First-principles data

According to DFT-r2SCAN, HfPd4Sb4Zr2 (I-42m, #121) (at 600 K) has a frequency below which heat is carried (50%) of 41 cm-1 and a frequency below which heat is carried (90%) of 98 cm-1.
At the DFT-r2SCAN level, Mn3Sn2 (Pnma, #62) (at 300 K) shows a frequency below which heat is carried (50%) of 41 cm-1 and a frequency below which heat is carried (90%) of 116 cm-1.
According to r2SCAN+U, calcite-type vanadium(III) borate (at 300 K) has a frequency below which heat is carried (50%) of 152 cm-1 and a frequency below which heat is carried (90%) of 287 cm-1.
At the r2SCAN+rVV10 level, HfMn2Se6 (C2/m, #12) (at 600 K) shows a frequency below which heat is carried (50%) of 41 cm-1 and a frequency below which heat is carried (90%) of 99 cm-1.
According to DFT-r2SCAN, As4GeSiZn2 (I-4, #82) (at 600 K) has a frequency below which heat is carried (50%) of 47 cm-1 and a frequency below which heat is carried (90%) of 105 cm-1.
At the DFT-r2SCAN level, C2ClMgNa3O6 (Fd-3, #203) (at 300 K) shows a frequency below which heat is carried (50%) of 51 cm-1 and a frequency below which heat is carried (90%) of 179 cm-1.
According to r2SCAN+rVV10, NaSe2Tb (R-3m, #166) (at 600 K) has a frequency below which heat is carried (50%) of 65 cm-1 and a frequency below which heat is carried (90%) of 132 cm-1.
At the DFT-r2SCAN level, BLa3O3S3 (P-1, #2) (at 300 K) shows a frequency below which heat is carried (50%) of 45 cm-1 and a frequency below which heat is carried (90%) of 115 cm-1.
At the DFT-r2SCAN level, YS2 (yttrium disulfide) (P21/c, #14) (at 300 K) shows a frequency below which heat is carried (50%) of 68 cm-1 and a frequency below which heat is carried (90%) of 164 cm-1.
According to DFT-r2SCAN, HfNa2O7Si2 (P-1, #2) (at 300 K) has a frequency below which heat is carried (50%) of 60 cm-1 and a frequency below which heat is carried (90%) of 345 cm-1.
According to DFT-r2SCAN, HfOS (hafnium oxysulfide) (P213, #198) (at 300 K) has a frequency below which heat is carried (50%) of 60 cm-1 and a frequency below which heat is carried (90%) of 147 cm-1.
At the r2SCAN+rVV10 level, CuGaSeTe (I212121, #24) (at 600 K) shows a frequency below which heat is carried (50%) of 33 cm-1 and a frequency below which heat is carried (90%) of 73 cm-1.